{"formula": "LaNi4In6", "sg": "I-42m", "case": "(001) surface, 14.2 Å film", "xc": "HISS", "remark": "doubtful: it includes the strain energy of another functional's geometry", "surface energy σ [J/m^2]": 1.43}
{"formula": "(100)-oriented SrAu2Zn2 surface", "sg": "I4/mmm", "case": "slab thickness = 6.3 Å", "xc": "PBEsol+D3(BJ)", "remark": "doubtful: it includes the strain energy of another functional's geometry", "surface energy σ [J/m^2]": 1.45}
{"formula": "(11-20)-oriented Ba2TlPCl2 surface", "sg": "P-6m2", "case": "slab thickness = 6.6 Å", "xc": "LDA", "remark": "doubtful: it includes the strain energy of another functional's geometry", "surface energy σ [J/m^2]": 0.51}
{"formula": "ScZr4N5", "sg": "I4/m", "case": "(110) surface, 5.1 Å film", "xc": "PET-MAD-S 1.6 (machine-learned potential)", "surface energy σ [J/m^2]": 2.50}
{"formula": "(001)-oriented orthorhombic CsO4I surface", "case": "slab thickness = 7.2 Å", "xc": "WC", "remark": "doubtful: it includes the strain energy of another functional's geometry", "surface energy σ [J/m^2]": 0.12}
{"formula": "(10-11)-oriented La6Al7 surface", "sg": "R-3m", "case": "slab thickness = 5.0 Å", "xc": "r2SCAN", "surface energy σ [J/m^2]": 0.98}
{"formula": "(11-20)-oriented ZnGa4As4S surface", "sg": "R3m", "case": "slab thickness = 7.9 Å", "xc": "r²SCAN+D3(BJ)-ATM", "surface energy σ [J/m^2]": 0.78}
{"formula": "(100)-oriented Ba2ScO4 surface", "sg": "I4/mmm", "case": "slab thickness = 4.1 Å", "xc": "HSE03", "remark": "doubtful: it includes the strain energy of another functional's geometry", "surface energy σ [J/m^2]": 0.66}
{"formula": "NaBaHgBi", "sg": "F-43m", "case": "(110) surface, 5.7 Å film", "xc": "PET-MAD-S 1.6+D3(BJ) (machine-learned potential)", "surface energy σ [J/m^2]": 0.44}
{"formula": "USb", "sg": "Fm-3m", "case": "(001) surface, 9.1 Å film", "xc": "PBEsol", "surface energy σ [J/m^2]": 0.88}
{"formula": "(001)-oriented MgIn8 surface", "sg": "I4/mmm", "case": "slab thickness = 4.9 Å", "xc": "WC", "remark": "doubtful: it includes the strain energy of another functional's geometry", "surface energy σ [J/m^2]": 0.55}
{"formula": "(110)-oriented Ni4Zn surface", "sg": "I4/m", "case": "slab thickness = 11.7 Å", "xc": "PBEsol", "surface energy σ [J/m^2]": 2.81}
{"formula": "RbSnCl3", "sg": "Amm2", "case": "(010) surface, 7.6 Å film", "xc": "PBEsol", "remark": "doubtful: the cells may differ in a second way, such as a distortion that only some of them made, so their differences needn't come from the stated change", "surface energy σ [J/m^2]": 0.03}
{"formula": "(001)-oriented MgS2 surface", "sg": "Pa-3", "case": "slab thickness = 12.1 Å", "xc": "PBEsol", "surface energy σ [J/m^2]": 0.47}
{"formula": "(100)-oriented RbSrSb surface", "sg": "P4/nmm", "case": "slab thickness = 11.2 Å", "xc": "PBEsol", "surface energy σ [J/m^2]": 0.37}
{"formula": "(100)-oriented Ba2TaS2Se2 surface", "sg": "I4/mmm", "case": "slab thickness = 9.5 Å", "xc": "HSE06", "remark": "doubtful: it includes the strain energy of another functional's geometry", "surface energy σ [J/m^2]": 0.47}
{"formula": "(010)-oriented CsC surface", "sg": "Pnma", "case": "slab thickness = 7.4 Å", "xc": "vdW-DF2", "remark": "doubtful: it includes the strain energy of another functional's geometry", "surface energy σ [J/m^2]": 0.30}
{"formula": "FrCuO", "sg": "Cmcm", "case": "(100) surface, 6.1 Å film", "xc": "r²SCAN+D4", "surface energy σ [J/m^2]": 0.25}
{"formula": "(101)-oriented Tl2SeI4 surface", "sg": "I4/mmm", "case": "slab thickness = 17.6 Å", "xc": "HSE06", "surface energy σ [J/m^2]": 0.04}
{"formula": "(10-10)-oriented MgZn2-type YbCd2 surface", "case": "slab thickness = 15.4 Å", "xc": "PBEsol", "surface energy σ [J/m^2]": 0.86}
{"formula": "Ir6Zn5Ge", "sg": "Cmmm", "case": "(010) surface, 12.7 Å film", "xc": "r2SCAN", "surface energy σ [J/m^2]": 2.00}
{"formula": "(010)-oriented La8Al2Ge surface", "sg": "C2/m", "case": "slab thickness = 7.8 Å", "xc": "LDA", "remark": "doubtful: it includes the strain energy of another functional's geometry", "surface energy σ [J/m^2]": 0.94}
{"formula": "(11-20)-oriented KCuTe surface", "sg": "P-6m2", "case": "slab thickness = 6.6 Å", "xc": "r²SCAN+SOC", "remark": "doubtful: it includes the strain energy of another functional's geometry", "surface energy σ [J/m^2]": 0.36}
{"formula": "(110)-oriented LaY2Cu surface", "sg": "P4/mmm", "case": "slab thickness = 9.9 Å", "xc": "mBEEF", "remark": "doubtful: it includes the strain energy of another functional's geometry", "surface energy σ [J/m^2]": 0.80}
{"formula": "(110)-oriented SrY4Rh5 surface", "sg": "P4/mmm", "case": "slab thickness = 7.2 Å", "xc": "PBEsol", "surface energy σ [J/m^2]": 1.34}
{"formula": "(110)-oriented Ba4PoI4 surface", "sg": "C2/m", "case": "slab thickness = 9.2 Å", "xc": "r2SCAN", "surface energy σ [J/m^2]": 0.41}
{"formula": "CaPtGa", "sg": "P-6m2", "case": "(11-20) surface, 6.4 Å film", "xc": "r²SCAN+SOC", "remark": "doubtful: it includes the strain energy of another functional's geometry", "surface energy σ [J/m^2]": 1.17}
{"formula": "(11-20)-oriented BeZn4S5 surface", "sg": "R3m", "case": "slab thickness = 7.4 Å", "xc": "HSE06", "surface energy σ [J/m^2]": 0.42}
{"formula": "(100)-oriented Ta2MoSi2 surface", "sg": "P4/mbm", "case": "slab thickness = 9.8 Å", "xc": "N12", "remark": "doubtful: it includes the strain energy of another functional's geometry", "surface energy σ [J/m^2]": 2.88}
{"formula": "(100)-oriented CaY2O2 surface", "sg": "I4/mmm", "case": "slab thickness = 7.8 Å", "xc": "SevenNet-0 (machine-learned potential)", "surface energy σ [J/m^2]": 0.54}
{"formula": "(010)-oriented Y3Ni2Si2 surface", "sg": "Immm", "case": "slab thickness = 8.1 Å", "xc": "HSE06", "remark": "doubtful: it includes the strain energy of another functional's geometry", "surface energy σ [J/m^2]": 1.52}
{"formula": "(001)-oriented TiPdP surface", "sg": "Pnma", "case": "slab thickness = 14.6 Å", "xc": "SevenNet-l3i5 (machine-learned potential)", "surface energy σ [J/m^2]": 1.22}